CuInSn (P3m1, no. 156) / DFT (r2SCAN) / DOS within ~0.2 eV of E_F: 0.313 states/eV per atom / mean carrier speed at the Fermi energy: 11.40 10⁵ m/s
FePdCo₂ (I4/mmm, no. 139) / DFT-LDA / DOS within ~0.2 eV of E_F: 1.011 states/eV per atom / mean carrier speed at the Fermi energy: 3.122 10⁵ m/s / spin polarisation in the vicinity of the Fermi level: -64.39 % / maximum local spin moment: 2.613 μ_B
ordered NbAs₀.₅P₀.₅ (Imm2, no. 44), shear strain of +3% between the [010] and [100] directions / vdW-DF-cx (remark: doubtful) / DOS within ~0.2 eV of E_F: 0.177 states/eV per atom / mean carrier speed at the Fermi energy: 3.059 10⁵ m/s
dinickel silicide (Ni₂Si) (Fm3̄m, no. 225) / DFT (r2SCAN) / DOS within ~0.2 eV of E_F: 0.628 states/eV per atom / mean carrier speed at the Fermi energy: 4.638 10⁵ m/s
IrRhCu₆ (P6̄m2, no. 187), (0001) biaxial strain, ε_∥ = +2.4%, ε_⊥ = 0 / DFT (PBEsol) / DOS within ~0.2 eV of E_F: 0.939 states/eV per atom / avg. in-plane stress (+ = tension): 9.673 GPa
Ti₅Al₂C₃ (R3̄m, no. 166), uniaxial ε_[11̄00] = +2%, ε_⊥ = 0 / DFT (PBEsol) / DOS within ~0.2 eV of E_F: 0.313 states/eV per atom / total energy per atom referenced to zero strain: 5.315 meV/atom / applied uniaxial stress (σ > 0 for tension): 6.616 GPa
SrZn₂Ge₂ (I4/mmm, no. 139) / DFT (PBEsol) / DOS within ~0.2 eV of E_F: 0.236 states/eV per atom
NbMoS₄ (Cm, no. 8), keeping the NbMoSe₄ lattice / DFT-LDA / DOS within ~0.2 eV of E_F: 0.440 states/eV per atom